Simulation summary

Within HSE06, the point defect Ca_{Ba} in rhombohedral BaTiO3 [R3m] (remark: this charge state isn't settled) is found to have a nearest-neighbour Ca–O distance, charge state +4 of 2.36 Å and a calcium displacement from the lattice site in the +4 charge state of 0.51 Å.